First-principles data

Formula, Symmetry, System, Theory, Remark, Isotropic hyperfine parameter a(⁶⁹Ga) [MHz], Ga-69 dipolar hyperfine constant A_dip (A∥ = A_iso + 2A_dip) [MHz]
beta-Ga2O3, C2/m, "Fe on Ga's site next to Si on Ga's site, charge +1, spin 5/2, on the Ga site with 4 O at a mean 1.84 Å and the Ga site with 6 O at a mean 2.00 Å, about Cs symmetry, nucleus: Ga with 4 O at 1.83 to 1.86 Å, 3.28 Å from the atom with the most spin, mean of 2 alike", r²SCAN on HSE06 geometries, the isotropic part lacks core polarization; in a test radical the isotropic part was over 25% off the all-electron value, 5.74, 0.79
hexagonal gallium mononitride, -, "phosphorus replacing nitrogen complexed with a native nitrogen interstitial, charge 0, spin 1/2, about Cs symmetry, nucleus: Ga with 4 N at 1.93 to 1.96 Å, 5.07 Å from the atom with the most spin, mean of 2 alike", DD-PBE0 on HSE06 geometries, the isotropic part lacks core polarization, 24.9, 1.97
ZB gallium monoarsenide, -, "carbon replacing arsenic complexed with an arsenic-site vacancy, charge +1, spin 1/2, about Cs symmetry, nucleus: Ga with 3 As at 2.41 Å, 4.27 Å from the atom with the most spin, mean of 2 alike", PBEsol on HSE06 geometries, this charge is never the stable one; the isotropic part lacks core polarization, 26.0, 22.0
zinc-blende GaP, F-43m, "Cd on Ga's site next to interstitial H, charge -1, spin 1/2, about C3v symmetry, nucleus: Ga with 4 P at 2.33 to 2.37 Å, 7.75 Å from the atom with the most spin, mean of 3 alike", DD-PBE0 on HSE06 geometries, this charge is never the stable one; the isotropic part lacks core polarization, 46.7, 1.63